RbCr2OF5 in I41md, tetragonal by r2SCAN+U => largest atomic magnetic moment 2.26 μ_B, Js 0.00 T, min(E_non-FM) − EFM -13 meV per magnetic atom
half-Heusler LiCdAs by r2SCAN meta-GGA => K0 52 GPa
orthorhombic CuGeO3 in Pmma, orthorhombic by constrained RPA (on PBEsol's bands without spin) => Hubbard parameter U of the frontier d bands in the constrained random-phase approximation 3.4 eV, U_cRPA/W for the frontier d states 2.96, ion-to-ion electron-transfer cost over the orbitals' spread due to hopping 2.70
tapiolite FeTa2O6 by r2SCAN+U => computed smallest valence-to-conduction band separation at the same k-point 2.10 eV